Calculated properties

rev-vdW-DF2 run on TaF on Si-terminated TaSi₂(10-12) with 2.6 preadsorbed SiCl per nm², surface cell area 1.53 nm² finished: shortest bond from adsorbate Ta to surface Si = 2.54 Å, shortest bond from adsorbate Ta to surface Ta = 3.18 Å, Ta-F bond length within the adsorbate = 1.88 Å